Calculated properties

| Formula | System | Method | Remark | net areal density of Ir atoms added per cycle at 300 °C [atoms/nm²] |
|---|---|---|---|---|
| thermal ALD recipe for Ir on Ir(111) (Ir(Me-amd)(CO)₂ pulse, purge, HCHO pulse, purge) | doses: 10 Pa for 2 s then 100 Pa for 10 s, with 5 s purges, Me-amd: N,N'-dimethylacetamidinate | a mean-field microkinetic model on RPBE//rev-vdW-DF2 (worse than guessing on published processes) | this model missed its lab check; the model has no sink for the precursor's carbon, so any that stays limits growth; unlimited, CVD-like growth from an endless supply of gas, with solid C favoured | 0.20 |